DFT results

TiFe2 on Ge(001) was studied in DFT-r2SCAN, where its interfacial energy equals 0.61 J/m2.
Within DFT-r2SCAN, LaPd5/6H-SiC(000-1) is found to have an interfacial energy of 0.25 J/m2.